DFT results

DD-RSH-CAM run on 1T-hafnium disulphide, Y substitutional on Hf finished: distance from the Y atom to its nearest neighbour, S (charge -1) = 2.66 Å, displacement of the Y atom from the lattice site (charge -1) = 0.00 Å
HSE06 hybrid DFT run on Y_W-V_S defect pair in a free-standing 2H-WS2 monolayer (remark: such sites, shapes and spins missed their lab check) finished: distance from the Y atom to its nearest neighbour, S (charge +1) = 2.56 Å, Bader charge of the Y atom (charge +1) = 1.79 e, distance from the Y atom to its nearest neighbour, S (charge 0) = 2.59 Å, Bader charge of the Y atom (charge 0) = 1.76 e, distance from the Y atom to its nearest neighbour, S (charge -1) = 2.59 Å, Bader charge of the Y atom (charge -1) = 1.75 e